Simulation summary

When RuSn₂ [I4/mcm, tetragonal] ((110) plane strained biaxially by -1%) is calculated with HSE06, the theoretical band gap is 0.00 eV. We ran HSE06 on InAl₂ [I4/mmm, tetragonal] and found that its theoretical band gap is 0.00 eV. We ran LDA (VWN) on BaOsAsO₆ [P312, trigonal] (remark: not the ground state) and found that its theoretical band gap is 0.00 eV. When AuCaSb [F4̄3m, cubic] is calculated with WC, the theoretical band gap is 0.00 eV. When BaAs [P6̄m2, hexagonal] is calculated with PBEsol, the theoretical band gap is 0.17 eV. We ran DD-r2SCANH on KCuO [I4/mmm, tetragonal] ((001) plane strained biaxially by -3%) and found that its theoretical band gap is 3.93 eV. We ran HSE06 on Ti₃GaB [Cmcm, orthorhombic] and found that its theoretical band gap is 0.00 eV. When Cd₂Br₅Cl [C2, monoclinic] is calculated with GW (G₀W₀@HSE06), the theoretical band gap is 5.16 eV. When NbMo₂SiC₄ [P3m1, trigonal] is calculated with PBEsol, the theoretical band gap is 0.00 eV. When Rb2TaSI5 [I4mm] is calculated with HSE06, the theoretical band gap is 1.82 eV. When In₂GaAlSb₄ [Cm, monoclinic] is calculated with B1WC, the theoretical band gap is 0.60 eV. We ran LDA on ZrSn2SSe5 [P3m1] and found that its theoretical band gap is 0.48 eV. When chalcopyrite ZnSiSb₂ ((100) plane strained biaxially by -0.5%) is calculated with GLLB-SC, the theoretical band gap is 1.01 eV. We ran mBEEF on HfZnBi [I4/mmm, tetragonal] and found that its theoretical band gap is 0.00 eV. When La₆AsP₃Se₂ [C2, monoclinic] (ε_biax = +2.4% in the (100) plane, all other strains zero) is calculated with PBEsol, the theoretical band gap is 0.00 eV. We ran r2SCAN on Na₂RuO₂Cl₄ [I4/mmm, tetragonal] and found that its theoretical band gap is 1.85 eV.